Ga2GeSe [I-42d] was studied in a fit to the RPA's screening (on r2SCAN's bands), where its inverse screening length equals 1.18 Å⁻¹.
SrSc2Te4 [Pnma] was studied in a fit to the RPA's screening (on r2SCAN's bands), where its inverse screening length equals 1.19 Å⁻¹.